Calculated properties

Q: What does r2SCAN give for an N dangling bond (backed by two Si) with added H near the interface of nitrided SiO2 on Si(110) (0.2 Å into the Si from interface 2) (remark: one site in one model; this method missed its lab check)?
A: The relaxed N-H bond length, charge 0 is 1.016 Å, the harmonic N-H stretch wavenumber, charge state 0 is 3440 cm^-1, the N-H stretch wavenumber with anharmonic correction, charge 0 is 3253 cm^-1, the harmonic N-D stretch wavenumber at charge state 0 is 2514 cm^-1 and the ν$_{anh}$(N-D), charge 0 is 2414 cm^-1.

Task: estimate the HSE06 ΔSCF on r²SCAN+rVV10 geometries result for a surface N atom (bonded to H and Si, and to Si of the adsorbate; donating an H bond to N; level with the adsorbate-free surface's top heavy atom) beside the adsorbed product of the step N-SiHCl2* + NH3 → N-SiHCl(NH2)* + HCl (earlier: SiHCl3 binds at N-H and loses Cl as HCl) on β-Si$_{3}$N$_{4}$(0001) slab terminated by 6.0 NH$_{2}$ and 6.0 NH per square nanometer of surface (coverage 0.67 per nm²) (remark: its lab check passed, but had no case like this; the product may have lower forms).
Answer: N 1s binding energy (referenced to the vacuum level of the adsorbate-free surface, calibrated to one measured line) 401.57 eV and N 1s binding energy shift relative to the substrate peak 1.13 eV

Q: What does r²SCAN on HSE06 geometries give for a substitutional arsenic dopant in diamond (C) (charge 0, spin 1/2, about C3v symmetry, nucleus: C with 4 C at 1.52 to 1.56 Å, 2.55 Å from the atom with the most spin, mean of 3 alike) (remark: the cell is far too small for this state; in a test radical the isotropic part was over 25% off the all-electron value)?
A: The ¹³C Fermi contact term a is 33.9 MHz and the b(¹³C) (where A∥ = a + 2b) is -0.25 MHz.

Task: estimate the r²SCAN+rVV10 result for a free-standing (111) slab of polar orthorhombic (Pca21) HfO$_{2}$ with 5 cation layers (polar axis c, with 1 × (Cl⁻ added on the positive face and H⁺ added on the negative face) per 45 Å² cell) (remark: the same calculation in HSE06 missed its lab check; sensitive to the arrangement of H; the k-mesh can miss a band edge).
Answer: ionisation potential from the bulk valence band maximum at the positively polarised face 7.94 eV and ionization energy from the bulk VBM at the negative polar surface 6.52 eV

Q: What does RPBE//rev-vdW-DF2 give for layer of Br adatoms on the (111) surface of Al$_{3}$Sc with mixed Al-Sc termination (1.16 nm² cell) (remark: not checked against measurements; lies above a mixture of thinner and denser layers in rev-vdW-DF2)?
A: The E$_{form}$ per adsorbate (mean, 8.6 nm⁻², Br$_{2}$(g) reference) is -1.43 eV.

Task: estimate the LAK on r²SCAN geometries result for an O atom (bonded to 2 In and 1 Ga; 2.73 Å from the defect) at an O vacancy (charge +2; the missing O was bonded to 1 In, 1 Ga and 1 Zn; nearest metals In at 2.3 Å, Zn at 2.4 Å, Ga at 2.8 Å, In at 3.1 Å and Ga at 3.4 Å) in reduced-density amorphous InGaZnO$_{4}$ (ρ = 5.24 g cm⁻³) (remark: such values missed their lab check; a learned potential made the glass).
Answer: C_Q (e²qQ/h) of ¹⁷O 4.25 MHz

Task: estimate the r²SCAN+rVV10 on rescaled rev-vdW-DF2 geometries result for F absorbed interstitially just under the (0001) surface of Ru (the most weakly bound atom of an adsorbed layer of 10.5 F atoms/nm² (6 per cell), with the others left on the surface, most stable site 2.15 to 4.3 Å deep) (remark: the same calculation in rev-vdW-DF2 missed its lab check on pure metals).
Answer: E$_{rel}$ with respect to F_ads 5.79 eV

Task: estimate the RPBE ΔSCF on r²SCAN+rVV10 geometries result for a surface Si atom (bonded to 3 Co, and to S of the adsorbate; 0.2 Å above the adsorbate-free surface's top heavy atom) beside adsorbed atomic S on bare CoSi2(111), ending in a Si-Co-Si trilayer (coverage 0.91 per nm²) (remark: its lab check passed, but had no case like this; a bond of the surface opens).
Answer: binding energy of the Si 2p3/2 photoemission line (zero at the Fermi level, calibrated using one measured line) 99.34 eV and Si 2p3/2 binding energy shift relative to the substrate peak -0.15 eV